- alpha-Al2O3 in R-3c, no. 167, pair made of a La dopant on an Al site and a Hf dopant on an Al site, charge 0, spin 1/2, about C3 symmetry, nucleus: Al with 6 O at 1.82 to 1.99 Å, 2.89 Å from the atom with the most spin, mean of 3 alike: DD-PBE0 on HSE06 geometries (remark: the isotropic part lacks core polarization) isotropic component of the aluminum-27 hyperfine interaction 4.97 MHz, axial part b of the aluminum-27 hyperfine interaction (A∥ = A_iso + 2b) 0.45 MHz
- AlN, pair made of a Li dopant on an Al site and a Ge dopant on an Al site, charge 0, spin 1/2, about Cs symmetry, nucleus: Al with 4 N at 1.89 to 1.90 Å, 2.82 Å from the atom with the most spin: HSE (remark: the isotropic part lacks core polarization) isotropic component of the aluminum-27 hyperfine interaction 6.30 MHz, axial part b of the aluminum-27 hyperfine interaction (A∥ = A_iso + 2b) 0.39 MHz